Simulation summary

L12 Fe3Ni, (111) slab, 6.0 Å slab
functional: r2SCAN
work function: 5.1 eV

monoclinic Zr2VN2 in C2/m
functional: MS-PBEl
density of states within about 0.2 eV of the Fermi energy: 0.385 states/eV per atom

hexagonal ScTaN2 in P63/mmc, (11-20) slab, 6.1 Å slab
functional: PBEsol
conduction band minimum below the vacuum level: 3.5 eV

rhombohedral Pd18TlIn26 in R3m
functional: r2SCAN+SOC
density of states within about 0.4 eV of the Fermi energy: 0.258 states/eV per atom

Zn4S3Se in Cm, neutral S vacancy (site 5 of 6), 32-atom cell
functional: PBEsol
theoretical largest Eg near the Fermi energy: 1.537 eV
theoretical energy gap between occupied and unoccupied states: 1.537 eV

rhombohedral Mg2Sc2Pt3 in R-3m, (10-11) slab, 11.6 Å slab
functional: r2SCAN
work function: 2.9 eV

Ta2WMoP4 in P-6m2, (11-20) surface, 6.5 Å film
functional: PBEsol
density of states within about 0.2 eV of the Fermi energy: 0.890 states/eV per atom

monoclinic Mg6ZnGa in C2/m, neutral Mg monovacancy (V_Mg) (next to 1 Ga, 10 Mg and 1 Zn), vs. pure elements, 32 atoms/cell
functional: r2SCAN
formation energy E_f: 0.6 eV